DFT results

La2SiO5 [C2/c], at 600 K | r2SCAN meta-GGA | percentage ratio of third-order to harmonic forces under classical thermal sampling: 20 | percent 4-phonon contribution to τ⁻¹ of heat-carrying phonons: 28 | percentage of lattice thermal conductivity from wave-like tunnelling: 49